Simulation summary

harmonic transition-state theory on rev-vdW-DF2 run on CH3CH2OH* → CH2CH2OH* + H* step on ruthenium(0001) carrying 1.9 preadsorbed 1,3-cyclohexadiene (chd) molecules per nm², 1.59 nm² cell, chd: 1,3-cyclohexadiene (remark: this method missed its lab check on clean surfaces' barriers) finished: log10 of the rate constant of the forward reaction in s⁻¹ at 200 °C = 5.4, log10 of the rate constant of the forward reaction in s⁻¹ at 300 °C = 6.5, log10 of the rate constant of the forward reaction in s⁻¹ at 400 °C = 7.4, log10 of the reverse rate constant in s⁻¹ at 300 °C, per site at unit coverages = 5.0
harmonic transition-state theory on r2SCAN+rVV10//rev-vdW-DF2 run on HCOOH* → CHOH* + O* step on the (111) facet of Rh precovered with 1.3 hfac per nm², 1.57 nm² cell, hfac: hexafluoroacetylacetonate (remark: the same calculation in rev-vdW-DF2 missed its lab check on clean surfaces' barriers; the barrier may be too high, as the path starts above the reactants' lowest state; the slab's lower magnetic state isn't used) finished: log10 of the rate constant of the forward reaction in s⁻¹ at 200 °C = 1.0, log10 of the rate constant of the forward reaction in s⁻¹ at 300 °C = 3.0, log10 of the rate constant of the forward reaction in s⁻¹ at 400 °C = 4.4, log10 of the reverse rate constant in s⁻¹ at 300 °C, per site at unit coverages = 4.5
harmonic transition-state theory on RPBE//rev-vdW-DF2 run on reaction Al(CH₃CH(CH₂)CH₃)2(EtCp)* → Al(CH₃CH(CH₂)CH₃)(EtCp)* + CH₃CH(CH₂)CH₃* on Al-terminated RuAl(100) (remark: an adsorbate's ring lies on the surface, and has nearly left its metal) finished: log10 of the rate constant of the forward reaction in s⁻¹ at 200 °C = 4.9, log10 of the rate constant of the forward reaction in s⁻¹ at 300 °C = 6.1, log10 of the rate constant of the forward reaction in s⁻¹ at 400 °C = 6.9
harmonic transition-state theory on rev-vdW-DF2 run on elementary step CCCC(CF)O* → CCCC(C)O* + F* on the Al/Cu-terminated θ-CuAl2(101) surface (remark: this method missed its lab check on barriers; the surface itself rearranges; the barrier may be far too high, as the top wasn't joined to the reactant; no saddle, as the path falls straight to the products) finished: log10 of the rate constant of the forward reaction in s⁻¹ at 200 °C = 6.2, log10 of the rate constant of the forward reaction in s⁻¹ at 300 °C = 7.4, log10 of the rate constant of the forward reaction in s⁻¹ at 400 °C = 8.3
harmonic transition-state theory on optB88-vdW//rev-vdW-DF2 run on the reaction tmeda* → CH3N(CH2)CH2CH2N(CH3)CH3* + H* on Al-terminated NiAl(100), tmeda: tetramethylethylenediamine (remark: the same calculation in rev-vdW-DF2 missed its lab check on barriers) finished: log10 of the rate constant of the forward reaction in s⁻¹ at 200 °C = 1.7, log10 of the rate constant of the forward reaction in s⁻¹ at 300 °C = 3.6, log10 of the rate constant of the forward reaction in s⁻¹ at 400 °C = 5.1, log10 of the reverse rate constant in s⁻¹ at 300 °C, per site at unit coverages = -4.0, reactive sticking coefficient at 300 °C (log10) = -0.6
harmonic transition-state theory on RPBE//rev-vdW-DF2 run on hydrogen loss from adsorbed CH2CCHC(CH2)OH (CH2CCHC(CH2)OH* → CH2CCHC(CH2)O* + H*) on the Ni/Si-terminated NiSi(010) slab with bulk axes b < a < c finished: log10 of the rate constant of the forward reaction in s⁻¹ at 200 °C = 4.8, log10 of the rate constant of the forward reaction in s⁻¹ at 300 °C = 6.1, log10 of the rate constant of the forward reaction in s⁻¹ at 400 °C = 7.0, log10 of the reverse rate constant in s⁻¹ at 300 °C, per site at unit coverages = 1.4, reactive sticking coefficient at 300 °C (log10) = 0.0
harmonic transition-state theory on optB88-vdW//rev-vdW-DF2 run on MoI4(ads) → MoI3(ads) + I(ads) on tetragonal MoSi2(112) (Si termination, Si precoverage 16.9 nm⁻²), lateral cell area: 1.24 nm² (remark: the same calculation in rev-vdW-DF2 missed its lab check on clean surfaces' barriers; the surface itself rearranges; the layer rearranges into a lower form than its reference; the layer has a lower arrangement that the search missed; counts from the reactant's rearranged layer; may be too fast, as any rise to the separated fragments isn't counted) finished: log10 of the rate constant of the forward reaction in s⁻¹ at 200 °C = 10.3, log10 of the rate constant of the forward reaction in s⁻¹ at 300 °C = 10.7, log10 of the rate constant of the forward reaction in s⁻¹ at 400 °C = 11.0
harmonic transition-state theory on rev-vdW-DF2 run on CH3N(CH3)CH2CH2NCH2(a) → CH3N(CH3)CH2CH2N(a) + CH2(a), CoSi2(110), Co/Si termination (remark: this method missed its lab check on barriers) finished: log10 of the rate constant of the forward reaction in s⁻¹ at 200 °C = 5.3, log10 of the rate constant of the forward reaction in s⁻¹ at 300 °C = 6.7, log10 of the rate constant of the forward reaction in s⁻¹ at 400 °C = 7.7, log10 of the reverse rate constant in s⁻¹ at 300 °C, per site at unit coverages = -1.5, reactive sticking coefficient at 300 °C (log10) = 0.0
harmonic transition-state theory on optB88-vdW//rev-vdW-DF2 run on acac ligand detachment from Ir(acac)3* to give Ir(acac)2* + acac* on Ir(111) with Si preadsorbed at 7.4 × 10¹⁴ atoms/cm², 1.61 nm² cell, acac: acetylacetonate (remark: the same calculation in rev-vdW-DF2 missed its lab check on clean surfaces' barriers; DFT didn't follow the whole path; may be too fast, as any rise to the separated fragments isn't counted) finished: log10 of the rate constant of the forward reaction in s⁻¹ at 200 °C = -0.8, log10 of the rate constant of the forward reaction in s⁻¹ at 300 °C = 1.8, log10 of the rate constant of the forward reaction in s⁻¹ at 400 °C = 3.6, reactive sticking coefficient at 300 °C (log10) = 0.0
harmonic transition-state theory on RPBE//rev-vdW-DF2 run on the reaction Mo(PhEt)2* → Mo(cyclo[C(CHCH3)CHCHCHCHCH])(PhEt)* + H* on Mo(321) precovered with 9.0 NH per nm², 1.67 nm² cell, PhEt: ethylbenzene (remark: the layer rearranges into a higher form than its reference, and a lower one may exist; the search may have missed a lower arrangement of the layer; may be too fast, as any rise to the separated fragments isn't counted; the reactant is unbound in this method, so this means little) finished: log10 of the rate constant of the forward reaction in s⁻¹ at 200 °C = -30.2, log10 of the rate constant of the forward reaction in s⁻¹ at 300 °C = -22.9, log10 of the rate constant of the forward reaction in s⁻¹ at 400 °C = -17.8
harmonic transition-state theory on r2SCAN+rVV10//rev-vdW-DF2 run on cyclo[CH2CH2CH2CH2CH2]* → cyclo[CH2CH2CH2CH2CH]* + H* on the Al-terminated (10-11) surface of Ni2Al3 (remark: the same calculation in rev-vdW-DF2 missed its lab check on barriers) finished: log10 of the rate constant of the forward reaction in s⁻¹ at 200 °C = 2.5, log10 of the rate constant of the forward reaction in s⁻¹ at 300 °C = 4.1, log10 of the rate constant of the forward reaction in s⁻¹ at 400 °C = 5.2, log10 of the reverse rate constant in s⁻¹ at 300 °C, per site at unit coverages = -0.7, reactive sticking coefficient at 300 °C (log10) = -8.0
harmonic transition-state theory on RPBE//rev-vdW-DF2 run on reaction Ti(N(CH3)2)2Cl2* → Ti(CH3NCH2)(N(CH3)2)Cl2* + H* on Si-terminated C54-TiSi2(111) precovered with 8.8 Cl per nm², lateral cell area: 1.36 nm² (remark: the surface itself rearranges; the layer rearranges into a lower form than its reference; the barrier may be too high, as the path starts above the reactants' lowest state; counts from the reactant's rearranged layer; the top may be too high, as its layer is in a higher form than the reactant's; the search may have missed a lower arrangement of the layer; may include a further rebuilding of the surface; may be too fast, as any rise to the separated fragments isn't counted; the reactant is unbound in this method, so this means little) finished: log10 of the rate constant of the forward reaction in s⁻¹ at 200 °C = -10.4, log10 of the rate constant of the forward reaction in s⁻¹ at 300 °C = -6.5, log10 of the rate constant of the forward reaction in s⁻¹ at 400 °C = -3.7